Calculated properties

According to r²SCAN+rVV10, C$_{12}$H$_{11}$FeNO$_5$S (space group P$\bar{1}$) has an energy of formation of -0.33 eV/atom.
According to r²SCAN+U, iron oxide (Fe$_3$O$_4$) (space group P2$_1$) has an energy of formation of -1.64 eV/atom. In experiments on Fe3O4 (cubic, Fd-3m), the formation enthalpy is -1117 kJ/mol (293 K).
At the r²SCAN level, Y$_2$Sc$_3$Pd$_2$ intermetallic (space group C2/m) shows an energy of formation of -0.53 eV/atom.
At the r²SCAN+rVV10 level, C$_{13}$H$_8$Br$_2$INO (space group P$\bar{1}$) shows an energy of formation of -0.01 eV/atom.
At the r²SCAN+rVV10 level, lithium thallium tin iodide (LiTl$_2$SnI$_5$) (space group Cmc2$_1$) shows an energy of formation of -0.81 eV/atom.
At the r²SCAN level, AgCuMgF6 (space group P-31c, #163) shows an energy of formation of -2.31 eV/atom.
According to r²SCAN, Sr$_8$RhPdAu$_2$ intermetallic (space group P2/m) has an energy of formation of -0.45 eV/atom.
According to r²SCAN, niobium manganese silicide (Nb$_2$MnSi$_2$) (space group C2/m) has an energy of formation of -0.55 eV/atom.
At the r²SCAN level, CeAgOTe (space group P4/nmm) shows an energy of formation of -2.05 eV/atom.
At the r²SCAN level, RuPdPt$_4$ intermetallic (space group P4/mmm) shows an energy of formation of -0.03 eV/atom.
At the r²SCAN+rVV10 level, C$_{14}$H$_{14}$N$_4$S$_4$ (space group C2/c) shows an energy of formation of 0.04 eV/atom.
According to r²SCAN+rVV10, thallium silver tantalum sulfide (TlAg$_2$TaS$_4$) (space group Ama2) has an energy of formation of -0.60 eV/atom.
According to r²SCAN, HfTiAsP (space group P$\bar{6}$m2) has an energy of formation of -1.29 eV/atom.
According to r²SCAN+rVV10, sodium thallium protactinium telluride (Na$_2$TlPaTe$_4$) (space group P2/m) has an energy of formation of -0.92 eV/atom.
According to r²SCAN+rVV10, rubidium tin bismuth arsenide (Rb$_2$Sn$_2$BiAs) (space group P3m1) has an energy of formation of -0.40 eV/atom.
According to r²SCAN, Co$_2$Ga$_9$ intermetallic (space group P2$_1$/c) has an energy of formation of -0.11 eV/atom.
At the r²SCAN+rVV10 level, lead ruthenium fluoride (PbRuF$_7$) (space group P$\bar{1}$) shows an energy of formation of -2.25 eV/atom.
According to r²SCAN, MgIr$_4$Ga$_3$ intermetallic (space group P4/mmm) has an energy of formation of -0.53 eV/atom.
According to r²SCAN, Pd$_7$Pt$_4$Ag intermetallic (space group P$\bar{3}$m1) has an energy of formation of -0.03 eV/atom.
According to r²SCAN, La$_5$NS$_4$ (space group R$\bar{3}$m) has an energy of formation of -2.24 eV/atom.
At the r²SCAN+rVV10 level, barium zinc bismuth antimonide (Ba$_3$Zn$_2$Bi$_2$Sb$_2$) (space group C2/m) shows an energy of formation of -0.85 eV/atom.
At the r²SCAN level, NaAg(CO$_3$)$_2$ (space group R$\bar{3}$) shows an energy of formation of -1.21 eV/atom.
According to r²SCAN, Cd2Os(CN)6 (space group P-31m) has an energy of formation of 0.10 eV/atom.
According to r²SCAN+rVV10, CsNiUTe3 (space group Cmcm) has an energy of formation of -0.91 eV/atom.
At the r²SCAN level, La$_3$CoAg intermetallic (space group C2/m) shows an energy of formation of -0.08 eV/atom.
According to r²SCAN, AgBi$_2$SbO$_6$ (space group R3) has an energy of formation of -1.19 eV/atom.
At the r²SCAN+U level, zinc manganese fluoride (ZnMnF$_4$) (space group C2/c) shows an energy of formation of -2.73 eV/atom.
At the r²SCAN level, yttrium scandium silicide (Y$_2$Sc$_3$Si$_4$) (space group Pnma) shows an energy of formation of -0.89 eV/atom.
According to r²SCAN, Sr2InZrO6 (space group P2_1/c, #14) has an energy of formation of -2.79 eV/atom.
According to r²SCAN, hafnium zirconium oxide (HfZr$_2$O) (space group Pnna) has an energy of formation of -1.48 eV/atom.
At the r²SCAN level, ZrPd$_3$Zn$_2$ intermetallic (space group P$\bar{3}$m1) shows an energy of formation of -0.62 eV/atom.
According to r²SCAN, VRh$_4$Al$_5$ intermetallic (space group P4/mmm) has an energy of formation of -0.97 eV/atom.